First-principles data

## Li2Re2CN2 (P63/mmc)
r²SCAN results
mass per unit volume: 9.22 g/cm3
signed distance to the hull of all other phases (positive above): 236 meV/atom
E_coh per atom: 5.37 eV atom⁻¹
electronic DOS g(EF): 0.18 per eV per atom

## Y2CuSe3Br (P3m1)
r2SCAN+rVV10 results
mass per unit volume: 5.12 g/cm3
signed distance to the hull of all other phases (positive above): 67 meV/atom
E_coh per atom: 4.88 eV atom⁻¹